Calculated properties

formula  space group  system  theory  remark  result  measured
tin ejected from its lattice site in GaSb under an applied strain of +1%  -  -  VASP (LDA)  -  displacement threshold 8.16 eV; barrier against return 0.528 eV; pair's relaxation volume -8.23 Å³  -
LuPa9  P4/nmm, tetragonal  -  DFT (PBEsol)  -  density 15.67 g/cm³; states at Fermi level 2.40 per eV per atom  -
ordered CuAlSe0.5S1.5  Cmm2, orthorhombic  -  HSE06+D3  -  calculated least direct gap 2.50 eV; density 3.98 g/cm³; energy above competing phases 19 meV/atom  -
LiO  Fm-3m, cubic  -  DFT (PBE)  -  density 2.20 g/cm³; energy above competing phases 392 meV/atom; cohesive energy 3.38 eV/atom; states at Fermi level 0.63 per eV per atom  LiO (hexagonal, P63/mmc): density 2.36 g/cm³
BrCLu  C2/m, monoclinic  -  r2SCAN+rVV10  -  formation energy -1.23 eV per atom  -
Cu2Mg3S4  R-3m  -  r2SCAN meta-GGA  -  formation energy -1.16 eV per atom  -
Rh5AuZn4  P4/mmm  (001) surface  learned potential, on a structure that it relaxed and DFT didn't  -  adsorption energy of N by a learned potential, on a structure that it relaxed and DFT didn't -0.13 eV; adsorption energy of O by a learned potential, on a structure that it relaxed and DFT didn't 1.20 eV; adsorption energy of N less that of O by a learned potential, on a structure that it relaxed and DFT didn't -1.33 eV  -
Ni3SrZn2  P6/mmm, hexagonal  -  r2SCAN meta-GGA  -  formation energy -0.18 eV per atom  -
fourfold H beside Ga in Y2O3 at Δμ(O) = −3 eV  -  -  VASP (PBEsol, Makov-Payne)  -  relaxation energy of the first electron 1.33 eV; optical depth of the first electron 2.07 eV; correlation energy U -0.472 eV  -
IrRe(100) surface  Pmma, orthorhombic  -  r2SCAN meta-GGA  -  work function 5.45 eV  -
boron-doped 4H-SiC with a doping concentration of 10^18.8 cm⁻³, grown at 2200 °C, an anion share of 0.9 and a hydrogen pressure of 10^−1 bar  -  -  Ours   (r2SCAN)  hydrogen from H2 or its compound with the anion, whichever gives it the lower chemical potential; in holes, at the solubility limit  log10 of the doping limit per cm³ 19.15  -
Au8Mg  C2/m, monoclinic  -  r2SCAN meta-GGA  -  magnetic moment 0.00 μB per atom  -